Simulation summary

According to MACE-MPA-0 (machine-learned potential), monoclinic Au₂GeSe₃ [Cc, #9] has an incompressibility of 22 GPa.
According to PBEsol, Rh2CuAl5 [Pm] has an incompressibility of 144 GPa.
At the PBEsol level, rhombohedral Zn₂RuGa₃ [R3̄m, #166] shows an incompressibility of 109 GPa.
According to HSE06, CdMgPt2Al [I-4m2] has an incompressibility of 108 GPa.
At the HISS level, monoclinic B₃AlN₃As [Cm, #8] shows an incompressibility of 255 GPa.
According to PBEsol, monoclinic Ir₂RhTe₃S₆ [C2/m, #12] has an incompressibility of 103 GPa.
According to HISS, tetragonal YAlO₂S [P4mm, #99] has an incompressibility of 135 GPa.
According to SevenNet-0 (machine-learned potential), tetragonal TaNbMo [I4/mmm, #139] has an incompressibility of 215 GPa. Experiment gives TaNbMo (bcc, Im-3m) a bulk modulus of 174 GPa (polycrystal, as laser-clad deposit, some gas porosity).
At the PBEsol level, orthorhombic In₄AlN₅ [Imm2, #44] shows an incompressibility of 146 GPa.
According to PBEsol, rhombohedral Hf₂AlC [R3̄m, #166] has an incompressibility of 139 GPa.
According to PBEsol, tetragonal GaAl₂P₂As [I4̄m2, #119] has an incompressibility of 81 GPa.
At the MACE-MPA-0 (machine-learned potential) level, trigonal Ta₃TiVN₅ [P3m1, #156] shows an incompressibility of 303 GPa.
According to PBEsol, rhombohedral Ga₄PAs₂Sb [R3m, #160] has an incompressibility of 66 GPa.
According to HSEsol, tetragonal YScSi [P4/nmm, #129] has an incompressibility of 85 GPa.
At the PBEsol level, monoclinic Pd₁₀ZnHg [C2/m, #12] shows an incompressibility of 188 GPa.
According to rVV10, monoclinic TiTeSe₄ [C2/m, #12] has an incompressibility of 35 GPa.
According to SevenNet-0 (machine-learned potential), tetragonal Zr₂GaSb₃ [P4̄m2, #115] has an incompressibility of 92 GPa.
At the PBEsol level, cubic Hf₃MnO [Pm3̄m, #221] shows an incompressibility of 155 GPa.
At the PBEsol level, cubic Co₇Ge [Fm3̄m, #225] shows an incompressibility of 235 GPa.
According to PBEsol, monoclinic AgHg₂InS₄ [Cm, #8] has an incompressibility of 57 GPa.
At the HSE06 level, Sr2PdCuAs2 [P-6m2] shows an incompressibility of 65 GPa.
At the LDA level, tetragonal Ag₂ScGe [P4/mmm, #123] shows an incompressibility of 109 GPa.
According to PET-OMat-S+D3(BJ) (machine-learned potential), monoclinic Hg₃Zn₃Se₄Te₂ [Cm, #8] has an incompressibility of 49 GPa.
At the PET-OMat-S (machine-learned potential) level, tetragonal CaInAlSe₄ [I4̄, #82] shows an incompressibility of 20 GPa.
According to SevenNet-l3i5 (machine-learned potential), tetragonal WNi₃ [I4/mmm, #139] has an incompressibility of 255 GPa.
At the MACE-MPA-0 (machine-learned potential) level, CaRuIrSi2 [I-4m2] shows an incompressibility of 117 GPa.
According to PBEsol, tetragonal Hf₄PbSiAs₆ [I4̄2m, #121] has an incompressibility of 117 GPa.
At the PET-MAD-S 1.6 (machine-learned potential) level, rhombohedral PbGe₃ [R3m, #160] shows an incompressibility of 51 GPa.
According to PBEsol, GaAl4As5 [I-4m2] has an incompressibility of 72 GPa.
According to HSE06, tetragonal BaMg₂Cu₂ [I4/mmm, #139] has an incompressibility of 35 GPa.
According to MACE-MPA-0 (machine-learned potential), monoclinic Na₂LiFe₃O₆ [C2/m, #12] has an incompressibility of 123 GPa.
According to PBEsol, tetragonal LiAgGa₂Se₄ [I4̄, #82] has an incompressibility of 48 GPa.